Crystal & Symmetry & Case & Method & Remark & Result \\
\hline
quartz (SiO2) & P3221, trigonal & silicon vacancy, net spin 0 μB at charge 0 and 1 μB at charge -1, in a metastable form at charge 0 & HISS & may be a broken-symmetry spin state; one charge is never the lowest (negative U); such values missed their lab check & vertical optical emission energy, conduction band to defect, charge 0 before capture 3.22 eV; vertical electron photoionization energy of the defect in charge state -1 7.16 eV; E_em for hole capture at q = -1 (vertical, if radiative) 1.82 eV; Franck-Condon photoionization energy for hole release from charge 0 5.75 eV \\
m-ZrO2 & - & ruthenium-for-zirconium substitution, net spin 3 μB at charge +1 and 2 μB at charge 0 & HISS & such values missed their lab check & vertical optical emission energy, conduction band to defect, charge +1 before capture 3.06 eV; vertical electron photoionization energy of the defect in charge state 0 4.89 eV \\
4H-SiC & - & mercury-for-silicon substitution, on the hexagonal site of Si, net spin 3 μB at charge +1 and 2 μB at charge 0 & HISS & such values missed their lab check & vertical optical emission energy, conduction band to defect, charge +1 before capture 2.57 eV; vertical electron photoionization energy of the defect in charge state 0 3.19 eV; E_em for hole capture at q = 0 (vertical, if radiative) 0.49 eV; Franck-Condon photoionization energy for hole release from charge +1 1.11 eV \\
baddeleyite-type HfO2 & - & oxygen vacancy, on the O site with 3 Hf neighbours at a mean 2.08 Å, net spin 0 μB at charge +2 and 1 μB at charge +1 & DD-r2SCAN & such values missed their lab check & vertical optical emission energy, conduction band to defect, charge +2 before capture 1.22 eV; vertical electron photoionization energy of the defect in charge state +1 3.83 eV \\
wurtzite GaN & P63mc, hexagonal & complex formed by hydrogen at an interstitial site and an arsenic-for-nitrogen substitution, net spin 1 μB at charge 0 and 0 μB at charge -1, in a metastable form at charge 0 & DFT (r2SCAN) & one charge is never the lowest (negative U); such energies were too low in their lab check & vertical optical emission energy, conduction band to defect, charge 0 before capture 0.52 eV; vertical electron photoionization energy of the defect in charge state -1 1.56 eV; E_em for hole capture at q = -1 (vertical, if radiative) 0.81 eV; Franck-Condon photoionization energy for hole release from charge 0 1.85 eV \\
c-Si & - & rhodium at an interstitial site, net spin 2 μB at charge +1 and 1 μB at charge 0 & DD-r2SCAN & such values missed their lab check & vertical optical emission energy, conduction band to defect, charge +1 before capture 0.94 eV; vertical electron photoionization energy of the defect in charge state 0 1.03 eV; E_em for hole capture at q = 0 (vertical, if radiative) 0.12 eV; Franck-Condon photoionization energy for hole release from charge +1 0.21 eV \\
β-Si3N4 & P63/m, hexagonal & osmium-for-silicon substitution, net spin 0 μB at charge 0 and 1 μB at charge -1 & DD-r2SCAN & such values missed their lab check & vertical optical emission energy, conduction band to defect, charge 0 before capture 2.18 eV; vertical electron photoionization energy of the defect in charge state -1 3.89 eV; E_em for hole capture at q = -1 (vertical, if radiative) 3.07 eV; Franck-Condon photoionization energy for hole release from charge 0 4.78 eV \\
InGaZnO4 & P2/m & vacancy of In, with its cations ordered, on the In site with 6 O neighbours at a mean 2.19 Å, net spin 1 μB at charge 0 and 2 μB at charge -1, in a metastable form at charge 0 & hybrid DFT (HSE06) & may be a broken-symmetry spin state; one charge is never the lowest (negative U); such energies were too low in their lab check & vertical optical emission energy, conduction band to defect, charge 0 before capture 1.18 eV; Franck-Condon photoionization energy for hole release from charge 0 1.84 eV \\
sapphire (Al2O3) & - & iridium at an interstitial site, net spin 1 μB at charge 0 and 0 μB at charge -1, in a metastable form at charge 0 & HISS & one charge is never the lowest (negative U); such values missed their lab check & vertical optical emission energy, conduction band to defect, charge 0 before capture 1.86 eV; vertical electron photoionization energy of the defect in charge state -1 5.45 eV; E_em for hole capture at q = -1 (vertical, if radiative) 4.00 eV; Franck-Condon photoionization energy for hole release from charge 0 7.59 eV \\
zinc blende SiGe & F-43m, cubic & zinc at an interstitial site, an ordered alloy, net spin 0 μB at charge +2 and 1 μB at charge +1 & DD-r2SCAN & such values missed their lab check & vertical optical emission energy, conduction band to defect, charge +2 before capture 1.00 eV; vertical electron photoionization energy of the defect in charge state +1 1.03 eV; E_em for hole capture at q = +1 (vertical, if radiative) 0.07 eV; Franck-Condon photoionization energy for hole release from charge +2 0.10 eV \\
C & Fd-3m & vacancy of C, net spin 1 μB at charge +1 and 0 μB at charge 0 & hybrid DFT (HSE06) & the spin is unsure; may be a broken-symmetry spin state; such energies were too low in their lab check & vertical optical emission energy, conduction band to defect, charge +1 before capture 4.42 eV; vertical electron photoionization energy of the defect in charge state 0 4.63 eV; E_em for hole capture at q = 0 (vertical, if radiative) 0.66 eV; Franck-Condon photoionization energy for hole release from charge +1 0.87 eV \\
HfZrO4 & Pc, monoclinic & tungsten-for-hafnium substitution, net spin 3 μB at charge -1 and 2 μB at charge -2 & hybrid DFT (HSE06) & one charge is never the lowest (negative U); the host also self-traps holes; such energies were too low in their lab check & E_em for hole capture at q = -2 (vertical, if radiative) 3.84 eV \\
wurtzite AlN & - & silicon-for-nitrogen substitution, net spin 1 μB at charge +4 and 2 μB at charge +3 & HISS & it has rearranged away from the named sites; one charge is never the lowest (negative U); an unsure charge correction; such values missed their lab check & vertical optical emission energy, conduction band to defect, charge +4 before capture 2.89 eV; vertical electron photoionization energy of the defect in charge state +3 6.52 eV; E_em for hole capture at q = +3 (vertical, if radiative) 0.10 eV; Franck-Condon photoionization energy for hole release from charge +4 3.72 eV \\